{"compound": "ordered Si0.5Ge0.125Sn0.375", "space_group": "P2, no. 3", "system": "Sb replacing Sn (next to 2 Si and 2 Sn), 1 in 12", "method": "r2SCAN meta-GGA", "remark": "doubtful", "density of states within about 0.4 eV of the Fermi level [states/eV per atom]": 0.134}
{"compound": "C7Ta6Zr", "space_group": "R-3m, no. 166", "system": "Mo replacing Ta (site 1 of 3), 5.56% Mo", "method": "r2SCAN meta-GGA", "density of states within about 0.4 eV of the Fermi level [states/eV per atom]": 0.289}
{"compound": "NbTi3C4", "space_group": "Pmmm", "method": "r2SCAN meta-GGA", "density of states within about 0.4 eV of the Fermi level [states/eV per atom]": 0.225}
{"compound": "ordered Si0.5Ge0.25Sn0.25", "space_group": "R3m, no. 160", "system": "under -2.4% of biaxial strain in the (0001) plane", "method": "DFT (PBEsol)", "density of states within about 0.4 eV of the Fermi level [states/eV per atom]": 0.146}
{"compound": "AgAu7", "space_group": "Fm-3m, no. 225", "system": "Cu replacing Au (next to 2 Ag and 10 Au), 1 in 28", "method": "DFT (PBE)", "density of states within about 0.4 eV of the Fermi level [states/eV per atom]": 0.292}
{"compound": "palladium monotelluride", "space_group": "P42/m, no. 84", "system": "neutral Pd self-interstitial, 32-atom cell", "method": "DFT (PBEsol)", "density of states within about 0.4 eV of the Fermi level [states/eV per atom]": 0.391}
{"compound": "AuSn4", "space_group": "C2/c, no. 15", "system": "neutral interstitial N atom, 30-atom cell", "method": "DFT (PBEsol)", "density of states within about 0.4 eV of the Fermi level [states/eV per atom]": 0.400}
{"compound": "B2 AgSc", "space_group": "Pm-3m, no. 221", "method": "DFT (PBE)", "density of states within about 0.4 eV of the Fermi level [states/eV per atom]": 1.014}